1. rutile GeO2 (P42/mnm), vacancy of Ge, charge -1, spin 1/2, about Cs symmetry, nucleus: Ge with 6 O at 1.73 to 2.03 Å, 2.86 Å from the atom with the most spin: PBEsol on HSE06 geometries (remark: the state is in doubt; the isotropic part lacks core polarization) isotropic ⁷³Ge hyperfine coupling a 5.07 MHz, axial ⁷³Ge hyperfine coupling b (A∥ = a + 2b) 0.14 MHz
2. diamond-cubic Ge (Fd-3m), vacancy of Ge, at the measured lattice, charge -3, spin 1/2, about C1 symmetry, nucleus: Ge with 4 Ge at 2.46 to 2.51 Å, 5.68 Å from the atom with the most spin: r2SCAN on HSE06 geometries (remark: probably depends on the cell's size; sensitive to the k-mesh; the isotropic part lacks core polarization) isotropic ⁷³Ge hyperfine coupling a -6.38 MHz, axial ⁷³Ge hyperfine coupling b (A∥ = a + 2b) -1.17 MHz
3. zincblende SiGe (F4̄3m), Si vacancy defect (VSi), an ordered alloy, charge +1, spin 1/2, about C3v symmetry, nucleus: Ge with 3 Si at 2.40 to 2.42 Å, 3.78 Å from the atom with the most spin, mean of 3 alike: PBEsol on HSE06 geometries (remark: sensitive to the k-mesh; rough, as it's sensitive to the k-mesh; the isotropic part lacks core polarization) isotropic ⁷³Ge hyperfine coupling a -17.3 MHz, axial ⁷³Ge hyperfine coupling b (A∥ = a + 2b) -1.62 MHz